First-principles data

| Compound | Space group | System | Theory | Remark | Electron affinity [eV] |
|---|---|---|---|---|---|
| monoclinic Al2Ga3P5(100) surface | C2 | 8.6 Å slab | HISS | - | 3.32 |
| orthorhombic WLa2N4(010) surface | Fddd | 5.3 Å slab | HSE06 | - | 2.89 |
| orthorhombic Al4GaPAs4(100) surface | Imm2 | 8.0 Å slab | vdW-DF-cx | - | 4.23 |
| perovskite RhBiO3(001) surface | - | 5.3 Å slab | r²SCAN | - | 3.70 |
| Pb4SnS5 | C2/m | (100) surface, 12.0 Å film | r2SCAN+rVV10+SOC | - | 3.91 |
| VSn2PtS8 | Cm | sheet, 2 layers | r²SCAN | - | 6.21 |
| TmSeO3Cl | Pnma | (010) surface, 10.3 Å film | GGA-PBEsol | - | 6.71 |
| HfZrSSe3 | Cm | sheet, 1 layer | mBEEF | - | 5.25 |
| trigonal AgCsTeCl6(11-20) surface | P312 | 3.5 Å slab | HISS | doubtful: a missing or small moment may come from starting with too little spin, or none | 6.11 |
| MgSnSi2O6 | C2/c | (001) surface, 5.1 Å film | rev-vdW-DF2 | - | 2.65 |
| Zn2BeTe3 | - | thin (100)-oriented layer, t_film ≈ 8 Å, surface ∥ parent {110}_cubic, outermost Te → S | r²SCAN | - | 3.77 |
| CaO4Cl2 | Ccce | sheet, 2 layers | HSE06+D3 | - | 0.89 |